Calculated properties

DyInCu<sub>3</sub>Au [R3m]
functional: GAM
spin polarization near the Fermi level: -85.57 %
maximum atom-resolved spin moment: 4.496 μ_B

PuIn<sub>2</sub> [Fd-3m]
functional: HISS
spin polarization near the Fermi level: 70.50 %
maximum atom-resolved spin moment: 5.445 μ_B

EuSe2 [I4/mmm]
functional: GGA-PBEsol
spin polarization near the Fermi level: 91.27 %
maximum atom-resolved spin moment: 6.335 μ_B
energy difference ΔE with respect to the P4/nmm phase: 14.65 meV atom⁻¹

Fe<sub>2</sub>Pt [Fd-3m], parallel spins
functional: GGA-PBEsol
remark: doubtful
spin polarization near the Fermi level: 5.59 %

Eu<sub>2</sub>MgZnAl<sub>6</sub> [C222], biaxial ε<sub>∥</sub> = +3%, (100) plane
functional: optB86b-vdW+U
spin polarization near the Fermi level: -0.05 %
maximum atom-resolved spin moment: 6.738 μ_B

MnPd<sub>3</sub> [P6<sub>3</sub>/mmc]
functional: LDA
remark: doubtful
spin polarization near the Fermi level: -0.33 %

CmPt<sub>2</sub> [Fd-3m], at 12 GPa
functional: GGA-PBEsol
remark: doubtful
spin polarization near the Fermi level: -12.20 %

Hf<sub>4</sub>Mn [Ibam], (001) biaxial strain, ε<sub>∥</sub> = +1%, ε<sub>⊥</sub> = 0
functional: GGA-PBEsol
spin polarization near the Fermi level: -6.80 %
total energy per atom referenced to zero strain: 3.063 meV atom⁻¹
mean in-plane stress (negative in compression): 2.528 GPa

ZrCuAl [Imma]
functional: GGA-PBEsol
spin polarization near the Fermi level: -5.07 %
shear modulus (VRH average): 71.16 GPa
E<sub>Hill</sub>: 180.5 GPa
VRH Poisson's ratio: 0.268
polycrystalline longitudinal elastic wave velocity v<sub>l</sub>: 5.952 km/s
isotropic aggregate V<sub>S</sub>: 3.350 km/s

Ni3Fe [Pmmn]
functional: GAM
spin polarization near the Fermi level: -69.26 %
maximum atom-resolved spin moment: 2.962 μ_B
experimental value: Ni3Fe (Cu3Au type, Pm-3m): ordered moment = 2.99 μB (for Fe, ordered state)

Ca<sub>3</sub>Fe<sub>2</sub>O<sub>5</sub>F<sub>2</sub> [I4/mmm]
functional: GGA-PBEsol
spin polarization near the Fermi level: -36.66 %
maximum atom-resolved spin moment: 2.820 μ_B

Ba<sub>6</sub>Re<sub>2</sub>N<sub>6</sub>O [R-3]
functional: GGA-PBEsol
spin polarization near the Fermi level: -1.15 %
shear modulus (VRH average): 29.41 GPa
E<sub>Hill</sub>: 75.97 GPa
elastic modulus C<sub>11</sub>: 123.3 GPa
elastic modulus C<sub>12</sub>: 48.90 GPa
elastic modulus C<sub>13</sub>: 33.46 GPa

AgFeS<sub>2</sub> [P6<sub>3</sub>/mmc]
functional: GGA-PBEsol
spin polarization near the Fermi level: -90.64 %
maximum atom-resolved spin moment: 0.899 μ_B

DyAgCu3Au [R3m]
functional: GGA-PBEsol
spin polarization near the Fermi level: -65.47 %
maximum atom-resolved spin moment: 4.658 μ_B

BaMgCo5P2 [P4/mmm]
functional: optPBE-vdW
spin polarization near the Fermi level: -49.94 %
maximum atom-resolved spin moment: 1.379 μ_B

SrMn<sub>3</sub>O<sub>4</sub> [P4/mmm], at the lattice parameters of SrCu<sub>3</sub>O<sub>4</sub>
functional: GGA-PBEsol
remark: doubtful
spin polarization near the Fermi level: -47.53 %

CeTeF [P6<sub>3</sub>/mmc]
functional: GGA-PBEsol
spin polarization near the Fermi level: 97.44 %
maximum atom-resolved spin moment: 0.884 μ_B

Ti2Co3Ni2Al3 [P4mm]
functional: GGA-PBEsol
spin polarization near the Fermi level: 2.80 %

AuCu3-type USn<sub>3</sub>
functional: HSE
remark: not the ground state; doubtful
spin polarization near the Fermi level: 20.77 %
shear modulus (VRH average): 27.46 GPa
E<sub>Hill</sub>: 71.59 GPa
elastic modulus C<sub>11</sub>: 83.22 GPa
elastic modulus C<sub>12</sub>: 49.47 GPa
elastic modulus C<sub>44</sub>: 38.06 GPa

NpB12 [Fm-3m]
functional: GGA-PBEsol
spin polarization near the Fermi level: 48.32 %

Ti4NbCo5 [P4/mmm], at 8 GPa
functional: rMS-RPBEl
spin polarization near the Fermi level: 29.56 %

Cs3RbIr2Cl2Br10 [Pmm2]
functional: LDA
remark: doubtful: the smearing may have much effect on the result
spin polarization near the Fermi level: -7.81 %
maximum atom-resolved spin moment: 0.246 μ_B

Mn<sub>2</sub>CoS<sub>2</sub>O<sub>4</sub> [Cm]
functional: r2SCAN+rVV10
remark: doubtful
spin polarization near the Fermi level: -40.23 %

MnTiVO<sub>4</sub> [Cm], biaxial ε<sub>∥</sub> = +1.6%, (010) plane
functional: v2-sregTM
spin polarization near the Fermi level: -27.98 %
maximum atom-resolved spin moment: 4.256 μ_B

Ni3Ag [Pm-3m]
functional: LDA
spin polarization near the Fermi level: -63.58 %
maximum atom-resolved spin moment: 0.490 μ_B

MnRu<sub>5</sub>Si<sub>4</sub> [P4/mmm]
functional: GGA-PBEsol
remark: not the ground state; doubtful
spin polarization near the Fermi level: 62.14 %

MgZr4Co5 [P4/mmm]
functional: r²SCAN
spin polarization near the Fermi level: 29.92 %

Mg5Pd4Fe [P4/mmm]
functional: HSE
spin polarization near the Fermi level: -6.58 %
maximum atom-resolved spin moment: 3.205 μ_B

MnFe3Pd3Ni [Pmm2], +2.4% biaxial strain in the (001) plane, other dimensions held
functional: GGA-PBEsol
spin polarization near the Fermi level: -56.46 %
maximum atom-resolved spin moment: 3.513 μ_B
total energy per atom referenced to zero strain: 19.43 meV atom⁻¹
mean in-plane stress (negative in compression): 9.485 GPa

EuGaPb [P6<sub>3</sub>/mmc]
functional: GGA-PBEsol
spin polarization near the Fermi level: 91.72 %
maximum atom-resolved spin moment: 6.622 μ_B

VPt3Se6Te2 [P3m1], +1% uniaxial strain along [11-20]
functional: r2SCAN+D3(BJ)
spin polarization near the Fermi level: 44.94 %
maximum atom-resolved spin moment: 1.830 μ_B
total energy per atom referenced to zero strain: -2.141 meV atom⁻¹
uniaxial stress (tension positive): 0.693 GPa

Ba2DyBiO6 [Fm-3m], at 4 GPa
functional: GGA-PBEsol
spin polarization near the Fermi level: -97.09 %
maximum atom-resolved spin moment: 4.898 μ_B